Simulation summary

According to r2SCAN, tetragonal SrMg$_{6}$Ge$_{2}$ (#123) has an ε$_{2}$^inter(3 eV) of 11 and an ε$_{2}$^inter(5 eV) of 2.8.